First-principles data

| Compound | Space group | System | Method | Remark | Result |
|---|---|---|---|---|---|
| H₂S-covered zinc-blende ZnS(110) (one molecule per topmost Zn, degree of dissociation into SH and H equal to 1/3) | - | band of the S-H stretch of SH bonded to three Zn (2 modes per cell), 1.2 nm² cell | PBEsol | not checked against measurements | infrared band strength per cell for out-of-plane polarisation 7.6 km/mol |
| model SiOCH: methylated a-SiO₂, 2.8 Si-CH₃ nm⁻², 1.4 OH nm⁻² | - | reaction O-H* + SiMe2(nOct)(NMe2) → O-SiMe2(nOct)* + HNMe2 (SiMe2(nOct)(NMe2) = (dimethylamino)dimethyl(octyl)silane), 2.90 nm² cell, gas at 10 Pa | transition-state theory on HSE06-D3(BJ)//r2SCAN+rVV10 | r2SCAN+rVV10 missed its lab check on sticking probabilities; one patch of a glass that a learned potential made; the slab may have a lower form | Arrhenius activation energy referenced to the adsorbed state at 250 °C 0.78 eV; log10 of the rate constant from the adsorbed state in s⁻¹ at 250 °C 4.1; log10 of the backward rate constant (s⁻¹) at 250 °C -2.2; log10 of the reaction probability per impingement at T = 250 °C -6.1 |
| solid Zr(C8H16NO)4 (C8H16NO has SMILES CC(C)N=C([O-])C(C)(C)C) | - | molecular crystal, space group Cc, 2 formula units per primitive cell | r2SCAN+rVV10//rev-vdW-DF2 | the same calculation in rev-vdW-DF2 missed its lab check on differences between like compounds; melting and decomposition are ignored | common logarithm of the equilibrium vapor pressure in Pa at 25 °C -10.2; common logarithm of the equilibrium vapor pressure in Pa at 200 °C 0.4; common logarithm of the equilibrium vapor pressure in Pa at 250 °C 2.1; common logarithm of the equilibrium vapor pressure in Pa at 300 °C 3.4; sublimation temperature at 1 Torr vapor pressure 526 K |
| TaN(001)/a-SiO₂/TaN(001) stack with 4.0 extra O atoms per nm² | - | Ta atom (bonded to 5 N at 2.15 to 2.29 Å and 2 Ta at 2.73 Å; in the electrode's outer plane) in a stack | LAK ΔSCF on r2SCAN geometries | atoms' shifts narrowly missed their lab check; one small model of the interface | Ta 4f binding energy relative to gas-phase TaF₅ (solid referenced to the Fermi level, gas to the vacuum level) -11.95 eV; Ta 4f BE shift vs. the electrode-interior average -0.22 eV |
| the gas-phase dissociative ionization e⁻ + Hdmpd → CH3CCHC(CH2)CH3 + CH3⁺ + 2 e⁻ | - | parent molecule: 2,4-dimethyl-1,3-pentadiene | r2SCAN-D4//ωB97X-D3(BJ) | - | thermochemical threshold at 0 K 13.80 eV |
| (0001) surface of AlN with three fluorine atoms for every four outermost aluminum atoms | - | Cl atom (bonded to Hf, and to Al of the surface; one of 2 alike) of intact adsorbed HfCl4, coverage 1.00 per nm² | r2SCAN+rVV10 | the slab has an unscreened polarization field; a bond of the surface opens | Cl–Hf bond length 2.58 Å; Cl(adsorbate)-Al(surface) bond distance 2.30 Å; vertical distance above the highest heavy atom of the adsorbate-free surface 0.6 Å |
| a-InGaZnO₄ obtained at a quenching rate of 3 K ps⁻¹ | - | Zn atom (bonded to 4 O at 1.90 to 2.07 Å), defect-free, quenched sample 4 | HSE06 on r2SCAN geometries | such values missed their lab check; a learned potential made the glass | ⁶⁷Zn NQCC (C_Q) -22.9 MHz |
| amorphous Si₃N₄ with surface densities of 4.3 NH₂ and 4.3 NH per nm² | - | trichloro(propyl)silane adsorbed, 1.16 nm² cell | r2SCAN+rVV10 | one patch of a glass that a learned potential made; the slab has a lower form | supercell dipole moment change due to adsorption, positive when the positive end points to the vacuum -0.27 e Å; shift in the adsorption energy due to zero-point vibrations 0.01 eV; harmonic entropy change of adsorption, ΔS_ads(250 °C, 1 bar) -181 J/(mol K) |
| an isolated pair of neutral Se and Pd atoms | - | lowest electronic state found, relative to the separate atoms | scalar-relativistic CCSD(T) | not checked against measurements | energy relative to the separated atoms at R = 1.6 Å 7.111 eV; energy relative to the separated atoms at R = 1.8 Å 0.473 eV; energy relative to the separated atoms at R = 2 Å -1.898 eV |
| Ni_5 on 2D hexagonal BN (monolayer) | - | lowest form found, unreacted with the surface | rev-vdW-DF2 | the same calculation in r2SCAN+rVV10 missed its lab check; the program warned about an electronic state | binding energy per atom relative to free atoms (positive = bound) 2.72 eV |
| short-circuited Pt/PbTiO₃/Pt heterostructure (tetragonal P4mm film, all layers (001)-oriented) | - | 13 cation planes thick, ending in TiO2, fcc Pt strained to fit the film, abrupt single-domain model | RPBE on r2SCAN+rVV10 geometries | the same calculation in HSE06 missed its lab check; a band edge is near the Fermi level in r2SCAN+rVV10, so carriers may spill into the film | EC − EF at the interface that the polarisation points away from 0.66 eV; electron Schottky barrier height with polarization pointing toward the interface 0.14 eV; hole Schottky barrier height with polarization pointing away from the interface 1.10 eV; hole barrier Φh at the interface with positive bound polarization charge 1.62 eV |
| wurtzite AlN with C on 4.17% of the anion sites and O on 4.17% of the anion sites | - | stress-free, Al48C2N44O2 cell | LDA | the same calculation in r2SCAN+rVV10 missed its lab check | kt² 8.9 % |
| Si₂CN₄ | Aea2, no. 41 | boron interstitial | HSE06 | - | shortest B–N bond length, q = +3 1.44 Å; shortest B–N bond length, q = +1 1.32 Å; shortest B–N bond length, q = 0 1.34 Å; shortest B–N bond length, q = -1 1.47 Å; shortest B–N bond length, q = -2 1.48 Å; shortest B–C bond length, q = -3 1.57 Å |
| gas-phase dissociative ionization e⁻ + GaMe(nPr) → Ga(nPr) + CH3⁺ + 2 e⁻ | - | - | r2SCAN-D4//ωB97X-D3(BJ) | not checked against measurements | thermochemical threshold at 0 K 11.64 eV |
| Be-alloyed rock-salt MgO containing 2 Be in place of Mg per 16 formula units | - | one quasi-random cell, (111) film clamped to the lattice of NbN, space group P1, pseudocubic axes a ≤ b ≤ c | r2SCAN+rVV10 | not checked against measurements; includes local shifts around the defects | site-averaged Mg polar displacement δa 0.026 Å; polar displacement parallel to b averaged over magnesium sites 0.033 Å; c component of the average Mg polar displacement 0.034 Å; ionic polarisation using formal charges 22.6 μC/cm² |
| unmodified ruthenium (0001) | - | ordered monolayer of the thiol C11H24S (R-SH → RS* + ½ H2, R = undecyl), 5.29 molecules per nm², 1 per cell | r2SCAN+rVV10 on rev-vdW-DF2 geometries | not checked against measurements | reaction energy per molecule relative to the uncoated surface and gas-phase molecules (negative = favorable) -3.12 eV; WF of the uncoated surface 5.16 eV |
| gas-phase dissociation ZnEt(OtBu)⁺ → Zn(OtBu) + C2H5⁺ | - | - | ωB97M-V//ωB97X-D3(BJ) | not checked against measurements | reaction energy for dissociation at 0 K 2.35 eV |
| OH-covered wurtzite ZnO(101̄0) with 3.0 terminal OH nm⁻², 3.0 bridging OH nm⁻² and 3.0 H₂O nm⁻² | - | band of the wag of OH2 bonded to Zn (mixed with the rock of OH2 bonded to Zn; 4 modes per cell), 1.3 nm² cell | r2SCAN+rVV10 | such values missed their lab check in r2SCAN+rVV10 | intensity-weighted average harmonic wavenumber 1063 cm⁻¹; harmonic freq. (deuterated, H → D) 778 cm⁻¹ |
| amorphous Al₂O₃ with 7.2×10¹⁴ OH/cm² | - | reaction O-H* + Mo(MeCp)(CO)2(NO) → O-Mo(CO)2(NO)* + MeCpH (Mo(MeCp)(CO)2(NO) = dicarbonyl(methylcyclopentadienyl)(nitrosyl)molybdenum) at a full inhibitor layer of acetic acid (bound by AcOH + OH* → C2H3O2* + H2O; 5.4 per nm²), 1.11 nm² cell | rev-vdW-DF2//r2SCAN+rVV10 | not checked against measurements; one patch of a glass that a learned potential made; the reference layer relaxed to a lower form; the slab has a lower form | transition-state level, with the zero of energy at the separated reactants 2.57 eV; activation energy from the adsorbed state 3.10 eV; shift of the transition-state energy by the inhibitor, inhibited less uninhibited surface, each at its best site 2.27 eV; energy change of reaction from isolated reactants to adsorbed products 2.00 eV; E(separated products) − E(separated reactants) 2.26 eV |
| a-HfO₂ with 6.7 F/nm² | - | RuO4 adsorbed, 1.19 nm² cell, gas at 10 Pa | transition-state theory on HSE06-D3(BJ)//r2SCAN+rVV10 | not checked against measurements; one patch of a glass that a learned potential made; the slab has a lower form | base-10 logarithm of the equilibrium fractional coverage of the intact adsorbate at 250 °C, without reactions -4.0 |
| amorphous 3:1:2 indium-gallium-zinc oxide | - | O atom (bonded to 2 In and 1 Zn; 3.82 Å from the defect) at interstitial H (charge -1; as a hydroxyl; nearest metals Zn at 2.3 Å, Zn at 2.5 Å, In at 2.8 Å, In at 2.8 Å and Zn at 2.9 Å) | r²SCAN | not checked against measurements; a learned potential made the glass; it may ionize in a larger cell; metals trap two of the electrons, and in HSE06 such forms are almost never as stable as charge +1; without the cell's charged background, about 0.2 eV higher per unit of positive charge; with the core hole its sign may differ | O 1s binding energy shift in the initial-state approximation, relative to the O mean in the pristine film -0.14 eV; O 1s binding energy shift in the initial-state approximation, relative to the same atom without the defect 0.18 eV |
| substitutional Cl on Co sites at the Σ11 (113)[11̄0] symmetric tilt grain boundary of fluorite-type CoSi₂ | - | most stable site, one solute atom per 0.94 nm² | r²SCAN | - | minimum Cl-Co distance from the solute 2.26 Å; minimum Cl-Si distance from the solute 2.32 Å; Cl solute charge from Bader analysis -0.82 e; Voronoi atomic volume of segregated Cl 15.0 Å^3 |
| the third transition state in the aqueous cleavage of the Si-O bond of SiF3-OGe(OH)3 (a cluster model of SiGe's oxide) by HF | - | 3 further explicit waters, etchant at 1 mol/L, associative path; at this point: H transfer | ωB97M-V/SMD//B3LYP-D4 | - | Wiberg bond index (WBI) for the Si-O bond to the departing group 0.45; net atomic charge of the silicon centre from intrinsic atomic orbitals 2.00 e; IAO charge on the leaving O -0.86 e |
| gas-phase dissociative ionization e⁻ + HfCpMe2 → HfMe2⁺ + Cp + 2 e⁻ | - | - | CCSD(T)//ωB97X-D3(BJ) | not checked against measurements | thermochemical threshold at 0 K 10.98 eV |